Computed values

crystal, case, functional, remark, distance from the attacked Si to the molecule's F [Å]
porous carbon-doped oxide (SiCOH) with a methyl-to-silicon ratio of 2:3 (Si27C18O45H54 supercell), "reaction Si-CH3 + HF → Si-F + CH4 of one molecule with one Si-CH3 bond, at one 1.84 Å bond picked for a low transition state, with the attacked Si bonded to O at 1.62, O at 1.62, O at 1.63 and C at 1.84 Å, and the leaving C to H at 1.09, H at 1.10, H at 1.10 and Si at 1.84 Å at angles of 110°, 111° and 111° to the bond, in the product", r2SCAN+rVV10, the glass is a bond-switching model, 1.59
amorphous SiO2 with one OH group to six Si (modelled as Si36O75H6), "reaction Si-OH + HF → Si-F + H2O of one molecule with one Si-OH bond, at one 1.61 Å bond picked as typical, with the attacked Si bonded to 4 O, and the leaving O to 1 H and 1 Si at an angle of 127° to the bond, in the product", r2SCAN+rVV10, the glass is a bond-switching model, 1.59
a-Si:H with 10 at.% H (H12Si108 model), "reaction Si-H + HF → Si-F + H2 of one molecule with one Si-H bond, at one 1.49 Å bond picked for a low transition state, with the attacked Si bonded to H at 1.49, H at 1.49, Si at 2.30 and Si at 2.30 Å, and the leaving H to Si at 1.49 Å, the 2nd of 2 such, in the product", r2SCAN+rVV10, a learned potential made the glass, 1.63
amorphous SiC:H dielectric whose H atomic fraction is 42% (represented by Si40C44H60), "reaction Si-H + HF → Si-F + H2 of one molecule with one Si-H bond, at one 1.51 Å bond picked as typical, with the attacked Si bonded to 1 H and 3 C, and the leaving H to 1 Si, in the product", r2SCAN+rVV10, the glass is a bond-switching model, 1.66